Task: estimate the G0W0@ωB97X-D3(BJ)//ωB97X-D3(BJ) result for gaseous InBr3(NCMe) (name: (acetonitrile)tribromoindium) (remark: not checked against measurements).
Answer: ionisation energy of occupied level 2, counted from the highest, degenerate levels grouped 10.2 eV, ionisation energy of occupied level 3, counted from the highest, degenerate levels grouped 10.6 eV, ionisation energy of occupied level 4, counted from the highest, degenerate levels grouped 11.4 eV, ionisation energy of occupied level 5, counted from the highest, degenerate levels grouped 13.2 eV, ionisation energy of occupied level 6, counted from the highest, degenerate levels grouped 14.5 eV and ionisation energy of occupied level 7, counted from the highest, degenerate levels grouped 16.9 eV